Simulation summary

According to r²SCAN+U, a neutral O-site vacancy in NiMg7O8 (P4/mmm, tetragonal) (2e (0, 0.5, 0.5), O-rich environment) has an energy of formation of 6.05 eV.
At the r²SCAN+rVV10 level, a neutral Zn-site vacancy in SnIn2ZnAs4 (I-42m, tetragonal) (Zn-rich chemical potentials) shows an energy of formation of 2.36 eV.
According to r²SCAN, a neutral Fe-site vacancy in FeHfSi (Pnma, orthorhombic) (Fe-rich chemical potentials) has an energy of formation of 2.04 eV.
According to r²SCAN+rVV10, a neutral Al vacancy in chalcopyrite InAlAs2 (I-42d) (Al-rich) has an energy of formation of 4.47 eV.
At the r²SCAN level, a neutral Cd-site vacancy in cadmium metagermanate ilmenite (R-3, rhombohedral) (Cd-rich chemical potentials) shows an energy of formation of 5.59 eV.
According to r²SCAN, a neutral Fe-site vacancy in Cr2FeTe4 (C2/m, monoclinic) (Fe-rich chemical potentials) has an energy of formation of -0.63 eV.
At the r²SCAN+rVV10 level, a neutral Cu-site vacancy in BiCuCa (P6_3/mmc, hexagonal) (Cu-rich chemical potentials) shows an energy of formation of -0.47 eV.
At the r²SCAN level, a neutral Ru-site vacancy in HfRu2Si (Fm-3m, cubic) (Ru-rich chemical potentials) shows an energy of formation of 0.87 eV.
At the r²SCAN level, a neutral O-site vacancy in orthorhombic tin(II) tungstate (8e (0.1, 0.1, 0.9), O-rich environment) shows an energy of formation of 4.39 eV.
At the r²SCAN+rVV10 level, a neutral Ga-site vacancy in ordered GaSb0.5As0.5 (I-42d, tetragonal) (Ga-rich chemical potentials) shows an energy of formation of 2.65 eV.
At the r²SCAN level, a neutral O-site vacancy in Ba2TiO4 (dibarium titanate) (P2_1/c, monoclinic) (4e (0.28, 0.01, 0.57), O-rich environment) shows an energy of formation of 6.31 eV.
At the r²SCAN level, a neutral Pt-site vacancy in L12 PtFe3 (Pt-rich chemical potentials) shows an energy of formation of 3.03 eV.
According to r²SCAN, a neutral Cu-site vacancy in CuO (copper monoxide) (P4_2/mmc, tetragonal) (Cu-rich chemical potentials) has an energy of formation of 2.13 eV.
At the r²SCAN level, a neutral Hf-site vacancy in Pt9Mn2Hf (P4/mmm, tetragonal) (Hf-rich chemical potentials) shows an energy of formation of 5.24 eV.
At the r²SCAN level, a neutral Ge-site vacancy in Co6ZrGe6 (P6/mmm, hexagonal) (2e (0, 0, 0.34), Ge-rich environment) shows an energy of formation of 1.26 eV.
At the r²SCAN level, a neutral La-site vacancy in Ir8YLa3 (R3m, rhombohedral) (3a site (0, 0, 0.5), La-rich conditions) shows an energy of formation of 3.09 eV.
At the r²SCAN level, a neutral Mn vacancy in Mg5MnRh6 (Cmmm) (Mn-rich) (remark: ends as Rh on Mn's site beside a vacancy of Rh) shows an energy of formation of 2.56 eV.
According to r²SCAN, a neutral Fe-site vacancy in η-diiron carbide (Fe-rich chemical potentials) has an energy of formation of 1.64 eV.
At the r²SCAN+rVV10 level, a neutral Ti-site vacancy in Ti3Te4 (C2/m, monoclinic) (2a site (0, 0, 0), Ti-rich conditions) shows an energy of formation of 1.11 eV.
According to r²SCAN, a neutral N-site vacancy in MnSiN2 (manganese silicon nitride) (Pna2_1, orthorhombic) (4a site (0.05, 0.59, 0.34), N-rich conditions) has an energy of formation of 4.41 eV.
At the r²SCAN level, a neutral Nb-site vacancy in NbGd3O7 (Cmcm, orthorhombic) (Nb-rich chemical potentials) shows an energy of formation of 14.50 eV.
At the r²SCAN level, a neutral Cd-site vacancy in CdCu2O4 (I4_1/a, tetragonal) (Cd-rich chemical potentials) shows an energy of formation of 6.27 eV.
At the r²SCAN level, a neutral Ni-site vacancy in Ni2Ge (dinickel germanide) (P6_3/mmc, hexagonal) (Wyckoff 2c, x = 1/3, y = 2/3, z = 0.25, Ni-rich growth) (remark: Another defect let the crystal relax to a form that is 8 meV per atom lower, so the crystal may be unstable, though in a metal so small a gain may come from the sampling of k-points) shows an energy of formation of -0.07 eV.
According to r²SCAN, a neutral As vacancy in Ca2BiO2(AsO4) (Cmc21) (As-rich) has an energy of formation of 8.85 eV.